Simulation summary

Formula & Symmetry & Case & Method & Remark & ¹³C isotropic hyperfine parameter a_iso [MHz] & ¹³C anisotropic hyperfine parameter b (A∥ = a + 2b) [MHz] & Integrated spin magnetization in the atom's Voronoi volume [electrons] \\
\hline
4H-SiC & P63mc & P on C's site next to Ti on Si's site, 4H polytype, charge 0, spin 1/2, on the quasi-cubic site of C and the quasi-cubic site of Si, about Cs symmetry, nucleus: C with 3 Si at 1.83 to 1.84 Å and 1 Ti at 2.04 Å, 2.04 Å from the atom with the most spin, mean of 2 alike & PBEsol on HSE06 geometries & not fully relaxed & -5.36 & 2.60 & 0.031 \\
diamond (C) & - & substitutional niobium dopant (Nb_C), charge 0, spin 1/2, about D2d symmetry, nucleus: C with 4 C at 1.54 to 1.56 Å, 2.96 Å from the atom with the most spin, mean of 4 alike & PBEsol on HSE06 geometries & - & -1.48 & 0.52 & 0.000 \\